First-principles data

PET-OMAD-S+D3(BJ) (machine-learned potential) run on ordered Sb2Se1.5Te1.5 (Pm), ultrathin sheet, thickness 1 layer finished: cleavage energy Ecl = 0.8 J m-2
HSE06 hybrid DFT run on CdSnCl6, neutral Cl-on-Sn antisite in a sheet, 32-atom cell finished: electron affinity = 7.4 eV